Computed values

Crystal, Symmetry, System, Theory, Result
ordered Zn₀.₅Hg₀.₅Se₀.₅Te₀.₅, "P3m1, #156", (001) in-plane biaxial strain of +3%, Stillinger-Weber (force field), V/N 28.7 Å^3/atom
RhNbGe, "F4̄3m, #216", uniaxially strained by +1% along [110], revM11, calculated direct band gap 6.298 eV